Simulation summary

With r2SCAN+rVV10, we obtain for Sb2Te3 (R-3m) (tetradymite structure, in tension along [0001], other stresses relaxed) a min. Sb-Te distance at max. stress (neighbors defined at zero strain) of 3 angstrom and a maximum Sb–Te bond length at peak stress (bonds as defined in the unstrained crystal) of 3.18 angstrom.